Computed values

| Compound | Case | Functional | Remark | Fermi-level-independent charge state within the band gap of Si [e] |
|---|---|---|---|---|
| intact Si–Si bond close to the SiO2/Si(001) interface | 0.2 angstroms inside the SiO2 (amorphous) from interface 2 | HSE | one site in one model; shallow levels aren't counted | 0.00 |